Simulation summary

crystal	case	functional	remark	O 1s binding energy (referenced to the vacuum level of the adsorbate-free surface, calibrated to one measured line) [eV]	ΔBE(O 1s) vs. the substrate peak [eV]
hydroxylated α-cristobalite SiO2(101) (single silanols, 4.9 OH/nm²)	O atom (in a molecule with no bond to the surface; bonded to C; accepting 2 H bonds from O) of intact adsorbed benzaldehyde, adsorption density 0.61 nm⁻²	PBEsol ΔSCF on r²SCAN+rVV10 geometries	its lab check passed, but had no case like this	538.02	0.08